Calculated properties

With r2SCAN+rVV10, we obtain for a free-standing (111) slab of polar orthorhombic (Pca21) Hf$_{0.5}$Zr$_{0.5}$O$_{2}$ with 5 cation layers (polar axis: c, cation order: alternating Hf/Zr planes, cell: 1×2 (91 Å²), positive face: 3 F⁻ added per cell, negative face: 3 O replaced with F per cell) (remark: not checked against measurements) a percent change in the distance between cation planes 1 and 2 with respect to the bulk (counting from the positively polarized surface) of -1.0 %, a percent change in the distance between cation planes 2 and 3 with respect to the bulk (counting from the positively polarized surface) of -1.3 %, a percent change in the distance between cation planes 3 and 4 with respect to the bulk (counting from the positively polarized surface) of -0.4 % and a percent change in the distance between cation planes 4 and 5 with respect to the bulk (counting from the positively polarized surface) of -0.3 %.
With r2SCAN+rVV10, we obtain for an unsupported 8-cation-layer HfO$_{2}$ (111) slab cleaved from the monoclinic P21/c phase (in-plane lattice: relaxed, reference area: as cut, surfaces: bare) (remark: this method missed its lab check) a percent change in the distance between cation planes 1 and 2 with respect to the bulk (counting inward from each surface and averaging the two) of 0.4 %, a percent change in the distance between cation planes 2 and 3 with respect to the bulk (counting inward from each surface and averaging the two) of 0.8 %, a percent change in the distance between cation planes 3 and 4 with respect to the bulk (counting inward from each surface and averaging the two) of 0.8 % and a percent change in the distance between cation planes 4 and 5 with respect to the bulk (counting inward from each surface and averaging the two) of 0.7 %.
Calculations on a free-standing (111) film of 5 cation layers cut from monoclinic (P21/c) ZrO2 (bare) with r2SCAN+rVV10 (remark: this method missed its lab check) yield a percent change in the distance between cation planes 1 and 2 with respect to the bulk (counting inward from each surface and averaging the two) of -0.2 % and a percent change in the distance between cation planes 2 and 3 with respect to the bulk (counting inward from each surface and averaging the two) of 0.3 %.